Co4Sb4TeSe3 (space group R3) by PET-OMat-S (machine-learned potential) → volume 19 Å³ per atom
ordered AlP0.6Sb0.4 (space group R3m), under biaxial strain of -3% in the (10-10) plane by PET-OMat-S (machine-learned potential) (remark: without LO-TO splitting) → highest zone-center phonon frequency 447 cm⁻¹
Al1 As5 B1 Ga3 (space group R3m) by PET-MAD-S 1.6 (machine-learned potential) → formation energy -0.3 eV per atom
ordered Ge0.75Si0.25 (space group P-4m2) by PET-OMAD-S (machine-learned potential) → formation energy 0.0 eV per atom